Simulation summary

formula & symmetry & case & method & remark & result & expt. \\
\hline
fcc Fe & - & - & LDA & not the ground state & net moment 0.0 μB/atom & Fe (fcc, Fm-3m): saturation moment per atom = 2.5 μB (film, metastable fcc, epitaxial, high-spin, lattice constant 3.65 A) \\
tetragonal HfO$_2$ & - & uniaxial strain ε = +1.6% along [100] & MACE-MPA-0 (machine-learned potential) & - & energy relative to the unstrained cell 1.588 meV/atom; uniaxial stress, positive in tension 2.788 GPa & - \\
HgCdSeTe & P3m1 & - & revPBE+D3(BJ) & - & volume 32 Å³/atom & - \\
IrCoAl2 & Fm-3m & +2% uniaxial strain along [111], other dimensions held & PBEsol & - & density of states within about 0.2 eV of the Fermi level 0.400 states/eV per atom; mean Fermi velocity 3.545 10⁵ m/s; energy relative to the unstrained cell 5.800 meV/atom; uniaxial stress, positive in tension 7.298 GPa & - \\